First-principles data

We ran HSE06 on Ba2ZrSe4 (space group I4/mmm) and found that its theoretical energy gap is 0.9 eV.
We ran r²SCAN on Na15Y3Cu2 (space group P4/mmm) and found that its theoretical energy gap is 0.0 eV.
When PtGeSe (space group Pca21) is calculated with r2SCANh, the theoretical energy gap is 1.0 eV.
When ZnGd₂S₄ (space group Pc) is calculated with PBE, the theoretical energy gap is 1.3 eV.